First-principles data

| compound | system | theory | remark | result |
|---|---|---|---|---|
| dissociation of Mo(NH)(OH)* into Mo(OH)* and NH* on Mo/N-terminated β-Mo<sub>2</sub>N(001) | - | r2SCAN+rVV10//rev-vdW-DF2 | the same calculation in rev-vdW-DF2 missed its lab check | activation barrier relative to the adsorbed reactant 1.54 eV |
| RhCl(PF<sub>3</sub>)* fragmentation step giving RhCl* + PF<sub>3</sub>* on an Rh(111) slab | - | r2SCAN+rVV10//rev-vdW-DF2 | the same calculation in rev-vdW-DF2 missed its lab check; the slab's lower magnetic state isn't used | activation barrier relative to the adsorbed reactant 0.50 eV |
| reaction Mo(acac)* → Mo* + acac* on Mo(321) | acac: acetylacetonate | RPBE//rev-vdW-DF2 | - | activation barrier relative to the adsorbed reactant 0.06 eV |
| the reaction CCHCHCHC* → CHCHCHC* + C* on Al-terminated θ-CuAl2(001) | - | r2SCAN+rVV10//rev-vdW-DF2 | the same calculation in rev-vdW-DF2 missed its lab check | activation barrier relative to the adsorbed reactant 1.51 eV |
| the reaction HI* → H* + I* on Si-terminated tetragonal MoSi2(112) | - | rev-vdW-DF2 | this method missed its lab check | activation barrier relative to the adsorbed reactant 0.05 eV; transition-state energy relative to the gas-phase reactant -0.28 eV |
| NH<sub>3</sub>* → NH<sub>2</sub>* + H* on Ru(0001) already carrying 5.9 × 10¹⁴ NH/cm² | cell cross-section 1.02 nm^2 | optB88-vdW//rev-vdW-DF2 | the same calculation in rev-vdW-DF2 missed its lab check on clean surfaces' barriers | activation barrier relative to the adsorbed reactant 1.21 eV; TS energy shift, covered minus clean surface, gas-referenced 0.18 eV |
| elementary step CHCO* + * → CHC* + O* on Ir(211) | - | RPBE//rev-vdW-DF2 | - | activation barrier relative to the adsorbed reactant 1.73 eV |
| the reaction Ti(N(CH3)2)2(NH)Cl2* → Ti(N(CH3)2)2(NH)Cl* + Cl* on N/Ti-terminated TiN(100) | - | RPBE//rev-vdW-DF2 | - | activation barrier relative to the adsorbed reactant 0.45 eV |